anatase titanium dioxide, substitutional Fe on the Ti site, charge 0, spin 2, about D2d symmetry, nucleus: Ti with 6 O at 1.88 to 2.01 Å, 3.04 Å from the atom with the most spin, mean of 4 alike by HSE06 (remark: not checked against measurements) → CQ(⁴⁷Ti) 4.49 MHz, EFG asymmetry parameter η 0.23
amorphous-phase Ga2O3, Ga atom (with a share of the trapped electrons; neighbours O at 1.96, 1.98, 2.01 and 2.16 Å; nearest metal Ga at 2.49 Å; 2.76 Å from the defect) at interstitial H (charge -1; as a hydroxyl; nearest metals Ga at 2.6 Å, Ga at 2.6 Å, Ga at 2.8 Å, Ga at 2.8 Å and Ga at 2.9 Å) by r2SCAN (remark: a learned potential made the glass; metals trap two of the electrons, and in HSE06 such forms are almost never as stable as charge +1) → increase in s-electron count within the atomic sphere relative to the same atom without the defect 0.06
amorphous multicomponent oxide with In, Ga and Zn cations in a mole ratio of 1:3:6, O atom (neighbours Ga at 1.89 Å (which has 4 O), Zn at 1.96 Å (4 O), Zn at 2.00 Å (4 O), Zn at 2.14 Å (4 O); 2.67 Å from the defect) at an O vacancy (charge +1; the missing O was bonded to 4 Zn; nearest metals Zn at 1.9 Å, Zn at 2.0 Å, Zn at 2.3 Å, Zn at 2.5 Å and Zn at 2.6 Å) by HSE06 on r²SCAN geometries (remark: a learned potential made the glass; it may ionize in a larger cell; this form is never the stable one in HSE06) → s-projected atomic spin population (PAW sphere) 0.007 electrons, l = 1 projected spin population in the atom's PAW augmentation sphere 0.026 electrons
parallel heterobilayer of PtSe2 on HfS2 with AbC BcA stacking, sites lettered from the bottom, anions in capitals, strained to a common lattice by rev-vdW-DF2 with spin-orbit coupling (remark: not checked against measurements) → Ev(Γ) vs. top-surface vacuum level -5.556 eV, contribution of layer 1 from the bottom to the valence band maximum 0.00 %, contribution of layer 2 from the bottom to the valence band maximum 100 %, E_CBM at M w.r.t. the vacuum above the top surface -5.253 eV, layer 1 contribution to the CBM (layers counted from the bottom) 99 %, layer 2 contribution to the CBM (layers counted from the bottom) 1 %